DFT results

AgTeSe4 (P2/c), (110) surface, 4.0 Å film by WC => density of states within about 0.2 eV of the Fermi energy 0.276 states/eV per atom
LaAlGe2 (Cmcm) by DFT (PBEsol) => K0 73 GPa
PtGe2(311) slab (Fm-3m), film thickness 9.0 Å by r2SCAN+SOC => vacuum work function 4.83 eV
CaF2 (Pnma), Ti substituting for Ca, 1 in 8 by LDA+U => total spin moment ms of the cell 2 μB, largest local magnetic moment (spin contribution) 1.765 μB
BaInAuGe2 (I4mm), Sn_Ge, substitution level 1/10 by DFT (PBEsol) => density of states within about 0.4 eV of the Fermi energy 0.359 states/eV per atom
Na2Li2HfO4 (C2/m) by DFT (PBEsol) => static dielectric constant 10.2
CuGaGe (F-43m) by DFT (r2SCAN) => density of states within about 0.2 eV of the Fermi energy 0.302 states/eV per atom, mean Fermi velocity ⟨vF⟩ 11.32 10⁵ m/s
Fe3Co4 (R-3m), neutral Vac_Fe (next to 8 Co), 28-atom host supercell by HISS => density of states within about 0.4 eV of the Fermi energy 0.215 states/eV per atom, DOS spin polarization near EF -18.05 %, total spin moment ms of the cell 61.78 μB, largest local magnetic moment (spin contribution) 3.268 μB
BiRu3O6 (R3), neutral Vac_O (4-fold site), 30 atoms per supercell, pure elements as reference by MACE-MPA-0 (machine-learned potential) (remark: doubtful: it relaxed to a cell whose proportions differ from the given one's by over 8%) => formation energy 2.00 eV
NbRh3(111) slab (Pm-3m), film thickness 4.4 Å by SevenNet-l3i5 (machine-learned potential) => specific surface energy 1.55 J m-2
Zr3Ag5(110) slab (P4/mmm), film thickness 11.8 Å by hybrid DFT (HSE06) => theoretical energy band gap 0.00 eV
In2Ga2S3Se, sheet by DFT (r2SCAN) (remark: doubtful) => EA 4.17 eV